First-principles data

When K2MoO4(CO2) (C2) (window: 700 1400) is calculated with GGA-PBEsol, the dominant Raman peak position (700–1400 cm⁻¹ window) is 890 cm-1, the scattering efficiency S of the strongest band at Raman shifts from 700 to 1400 cm⁻¹ is 57.0 10⁻⁹ per cm and steradian, the combined scattering efficiency of all Raman peaks from 700 to 1400 cm⁻¹ (longitudinal optical phonons omitted) is 106.2 10⁻⁹ per cm and steradian, the area of the most intense Raman band in the 700–1400 cm⁻¹ range as a percentage of the full-spectrum area is 14 % and the frequency of the highest optical mode at q = 0 neglecting LO–TO splitting is 2355 cm-1. We ran r2SCAN+D4 on orthorhombic SeO2 (#40) (window: 700 1400) and found that its dominant Raman peak position (700–1400 cm⁻¹ window) is 902 cm-1, its scattering efficiency S of the strongest band at Raman shifts from 700 to 1400 cm⁻¹ is 576.0 10⁻⁹ per cm and steradian, its combined scattering efficiency of all Raman peaks from 700 to 1400 cm⁻¹ (longitudinal optical phonons omitted) is 682.3 10⁻⁹ per cm and steradian, its area fraction of the most intense Raman band in the 700–1400 cm⁻¹ range among all bands above 50 cm⁻¹ (excluding longitudinal modes) is 25 % and its frequency of the highest optical mode at q = 0 neglecting LO–TO splitting is 929 cm-1. When KCO3 (C2/c) (window: 700 1400) is calculated with GGA-PBEsol, the dominant Raman peak position (700–1400 cm⁻¹ window) is 776 cm-1, the scattering efficiency S of the strongest band at Raman shifts from 700 to 1400 cm⁻¹ is 105.0 10⁻⁹ per cm and steradian, the combined scattering efficiency of all Raman peaks from 700 to 1400 cm⁻¹ (longitudinal optical phonons omitted) is 241.5 10⁻⁹ per cm and steradian, the area of the most intense Raman band in the 700–1400 cm⁻¹ range as a percentage of the full-spectrum area is 19 % and the frequency of the highest optical mode at q = 0 neglecting LO–TO splitting is 1751 cm-1. We ran r2SCAN+rVV10 on monoclinic PbSeO4 (window: 700 1400) and found that its dominant Raman peak position (700–1400 cm⁻¹ window) is 845 cm-1, its scattering efficiency S of the strongest band at Raman shifts from 700 to 1400 cm⁻¹ is 507.8 10⁻⁹ per cm and steradian, its combined scattering efficiency of all Raman peaks from 700 to 1400 cm⁻¹ (longitudinal optical phonons omitted) is 904.0 10⁻⁹ per cm and steradian, its area of the most intense Raman band in the 700–1400 cm⁻¹ range as a percentage of the full-spectrum area is 34 % and its frequency of the highest optical mode at q = 0 neglecting LO–TO splitting is 873 cm-1. We ran r2SCAN meta-GGA on monoclinic BiAsO4 (#14) (window: 700 1400) and found that its dominant Raman peak position (700–1400 cm⁻¹ window) is 838 cm-1, its scattering efficiency S of the strongest band at Raman shifts from 700 to 1400 cm⁻¹ is 258.4 10⁻⁹ per cm and steradian, its combined scattering efficiency of all Raman peaks from 700 to 1400 cm⁻¹ (longitudinal optical phonons omitted) is 482.4 10⁻⁹ per cm and steradian, its area of the most intense Raman band in the 700–1400 cm⁻¹ range as a percentage of the full-spectrum area is 18 % and its frequency of the highest optical mode at q = 0 neglecting LO–TO splitting is 845 cm-1. We ran GGA-PBEsol on trigonal Zr(SO4)2 (#164) (window: 700 1400) and found that its dominant Raman peak position (700–1400 cm⁻¹ window) is 934 cm-1, its scattering efficiency S of the strongest band at Raman shifts from 700 to 1400 cm⁻¹ is 533.6 10⁻⁹ per cm and steradian, its combined scattering efficiency of all Raman peaks from 700 to 1400 cm⁻¹ (longitudinal optical phonons omitted) is 621.3 10⁻⁹ per cm and steradian, its area of the most intense Raman band in the 700–1400 cm⁻¹ range as a percentage of the full-spectrum area is 62 % and its frequency of the highest optical mode at q = 0 neglecting LO–TO splitting is 1348 cm-1.